Formula, Symmetry, Theory, Distance to the next valence band [eV]
BiInS2, P3m1, r2SCAN+rVV10, 1.26
orthorhombic SiSF2, Pnna, r2SCAN+rVV10, 0.00
rhombohedral BiDy3Li4S8, R-3m, r²SCAN, 0.67
trigonal Hg2NaCs3F8, P-3m1, r²SCAN, 0.00
orthorhombic Pb3Se2S, Immm, r2SCAN+rVV10, 0.74
tetragonal C17H12F12N12, I-4, r2SCAN+rVV10, 0.00
trigonal SnScKBr6, P-31c, r2SCAN+rVV10, 0.00
luzonite-type InGa3P4, P-43m, r²SCAN, 0.00
orthorhombic Li4PoO4, Cmcm, r²SCAN, 0.62
trigonal praseodymium oxysulfide (Pr2O2S), P-3m1, r²SCAN, 0.00
RbIF2, R-3m, r²SCAN, 0.00
triclinic C20H18N2O8, P-1, r2SCAN+rVV10, 0.00